First-principles data

Compound; Symmetry; Functional; Result
Cs4Rb2Zn2O5; C2/m; hybrid DFT (HSE06); "computed lowest direct bandgap 3.16 eV; computed band-gap energy (incl. SOC) 3.03 eV"
orthorhombic calcium aluminum arsenide Ca3AlAs3; Pnma; DFT (r2SCAN); "band gap pressure coefficient -34.5 meV/GPa; computed band-gap deformation potential dE_g/d ln V 1.70 eV; computed slope of the minimum direct gap vs. ln(V/V_0) 1.70 eV; inverse volume compressibility 49.4 GPa"
BaIn5; P6/mmm; DFT (r2SCAN); "Im ε_inter at ħω = 0.5 eV 93; Im ε_inter at ħω = 0.75 eV 64; Im ε_inter at ħω = 1 eV 58; Im ε_inter at ħω = 1.25 eV 39; Im ε_inter at ħω = 1.5 eV 34; Im ε_inter at ħω = 2 eV 16"
trigonal hafnium zirconium indium carbide HfZr3In2C2; P3m1; DFT (r2SCAN); N(E_F) with SOC 0.25 per eV per atom
Sr2GdIrO6; C2/m; DFT (r2SCAN); "magnitude of m_s(Gd) with SOC 6.77 μB; magnitude of m_s(Ir) with SOC 0.76 μB; spin contribution to the total magnetic moment with SOC 5.19 μB per formula unit"
tetragonal intermetallic Ca2ScPt4Al3; P-4m2; DFT (r2SCAN); "average QTAIM charge of Ca 1.44 e; average QTAIM charge of Sc 1.56 e; average QTAIM charge of Pt -2.43 e; average QTAIM charge of Al 1.76 e"
Hf2Pt2Sn; P4/mbm; DFT (r2SCAN); "minimum hafnium–platinum bond distance d_min 2.75 Å; minimum platinum–tin bond distance d_min 2.94 Å"
monoclinic BiLa4PSe2; P2/m; r²SCAN+rVV10; "La 5d partial density of states at the Fermi level per eV per La atom 0.64; La 4f partial density of states at the Fermi level per eV per La atom 0.11; Bi 6s partial density of states at the Fermi level per eV per Bi atom 0.001; Bi 6p partial density of states at the Fermi level per eV per Bi atom 0.12; P 3p partial density of states at the Fermi level per eV per P atom 0.063; Se 4p partial density of states at the Fermi level per eV per Se atom 0.057"
MgRhPtGa; F-43m; DFT (r2SCAN); "⟨V_Bader⟩(Mg) 4.8 Å³; ⟨V_Bader⟩(Rh) 18.8 Å³; ⟨V_Bader⟩(Pt) 22.1 Å³; ⟨V_Bader⟩(Ga) 11.6 Å³"
triclinic FrNiO8Se2; P-1; hybrid DFT (HSE06); max abs(m) in Ni atomic spheres 0.96 μB
tetragonal intermetallic Ti2Ni2In; P42/mnm; DFT (r2SCAN); "Re(ε) at 633 nm -4.1; imaginary permittivity ε″ at 633 nm 29"
tetragonal CsLiPo2Zn; I-4m2; r²SCAN + SOC; "valence-band spin splitting 3 meV; spin-splitting parameter α of the valence band 0.34 eV Å; conduction-band spin splitting 5 meV; coefficient α of the linear-in-k spin splitting in the conduction band 0.47 eV Å"
rhombohedral silver lead tin chloride Ag2PbSnCl6; R3; r²SCAN shifted to the HSE06 gap + SOC; "E_onset (direct absorption, α = 1/μm) 3.62 eV; computed onset–gap separation (E_onset − E_gap) 0.05 eV; E_onset (direct absorption, α = 10/μm) 3.91 eV; α_dir(589 nm) 0.00 per μm; theoretical maximum power conversion efficiency of a 0.5 μm thick solar cell from direct absorption 0.7 %"
monoclinic NaFe(SO4)F·2H2O; P21/m; r²SCAN+U; "ratio of bulk to shear moduli (K/G) 2.51; v_l 5.04 km s⁻¹; transverse acoustic velocity 2.57 km s⁻¹; average sound velocity 2.88 km s⁻¹; θ_Debye 398 K; minimum lattice thermal conductivity κ_min 1.2 W/(m K)"
orthorhombic intermetallic Sc2ZrCu3Al3; Amm2; DFT (r2SCAN); bulk modulus 114 GPa
orthorhombic barium gold silicide Ba2Au3Si; Pmm2; DFT (r2SCAN); D(E_F) 0.51 per eV per atom
orthorhombic strontium ruthenium oxide SrRuO3; Cmcm; hybrid DFT (HSE06); computed lowest direct bandgap 1.96 eV
monoclinic C8H4K2O4; P21/c; r²SCAN+rVV10; "ratio of bulk to shear moduli (K/G) 2.69; v_l 4.51 km s⁻¹; transverse acoustic velocity 2.25 km s⁻¹; average sound velocity 2.52 km s⁻¹; θ_Debye 331 K; minimum lattice thermal conductivity κ_min 0.97 W/(m K)"
Mn2Te3Se; Pm; r²SCAN+rVV10; "magnitude of m_s(Mn) with SOC 3.56 μB; magnitude of m_s(Te) with SOC 0.22 μB; spin contribution to the total magnetic moment with SOC 6.31 μB per formula unit"
Pd5Cu7; C2/m; DFT (r2SCAN); formation enthalpy -0.10 eV per atom
NbI5Br; Cm; r²SCAN+rVV10; "⟨V_Bader⟩(Nb) 14.5 Å³; ⟨V_Bader⟩(I) 47.4 Å³; ⟨V_Bader⟩(Br) 37.8 Å³"
K4Tb3YS8; R-3m; r²SCAN+rVV10; effective mass of electrons 0.56 m0
monoclinic C6H6N2S; P21/c; r²SCAN+rVV10; "minimum hydrogen–nitrogen bond distance d_min 1.02 Å; minimum carbon–hydrogen bond distance d_min 1.08 Å; minimum carbon–nitrogen bond distance d_min 1.32 Å; minimum carbon–sulfur bond distance d_min 1.68 Å"
AgAlI4; I-4; r²SCAN+rVV10; "average QTAIM charge of Ag 0.33 e; average QTAIM charge of Al 2.18 e; average QTAIM charge of I -0.63 e"
monoclinic barium lanthanum tungsten oxide BaLa2WO7; P21/c; DFT (r2SCAN); "m_h at 11° to [001] 5.2 m0; b-axis hole mass m_h,b 5.8 m0; hole effective mass at 11° from the normal to the bc plane 12 m0"
tetragonal erbium copper silicide ErCu2Si2; I4/mmm; DFT (r2SCAN); average interband contribution to Im(ε) in the 800–2500 nm range 21
triclinic lanthanum iron rhenium oxide La5FeRe3O16; P-1; r²SCAN+U; "Re 5d orbital occupancy per atom 4.3; occupied Re 5d band center relative to the valence band maximum -5.39 eV; O 2p orbital occupancy per atom 4.8; occupied O 2p band center relative to the valence band maximum -4.53 eV"
Rb2ZnU3S8; R3m; r²SCAN+rVV10 shifted to the HSE06 gap; "refractive index perpendicular to the c axis at 589 nm 3.07; index of refraction for c-polarized light (589 nm) 1.96"
cubic Fe4Sb12Te; Im-3; DFT (r2SCAN); volume 23.6 Å³/atom
hexagonal holmium aluminum carbide HoAl3C3; P63/mmc; DFT (r2SCAN); "elastic stiffness constant C11 373 GPa; elastic stiffness constant C12 85.4 GPa; elastic stiffness constant C13 69.9 GPa; elastic stiffness constant C33 340 GPa; elastic stiffness constant C44 159 GPa"
monoclinic calcium ruthenium gallium carbide Ca2Ru2Ga2C; C2/m; DFT (r2SCAN); "Re(ε) at 633 nm 1.5; imaginary permittivity ε″ at 633 nm 15"
triclinic C23H18Ag2N12; P1; DFT (r2SCAN); r2SCAN-calculated gap in the absence of spin-orbit effects 2.53 eV